Calculated properties

We ran PBEsol ΔSCF on r2SCAN+rVV10 geometries on a surface Hf atom (bonded to 6 O, and to O of the adsorbate; 1.6 Å below the adsorbate-free surface's top heavy atom; one of 2 alike) beside intact adsorbed RuO4 on hydroxyl-covered monoclinic HfO2(-111) with OH densities of 2.3 nm⁻² (terminal) and 2.3 nm⁻² (bridging) (areal coverage of 0.76 per square nanometer) (remark: its lab check passed, but had no case like this; less sure for a transition metal in a compound) and found that its core-level Hf 4f7/2 binding-energy shift (relative to the substrate's own line) is -0.03 eV.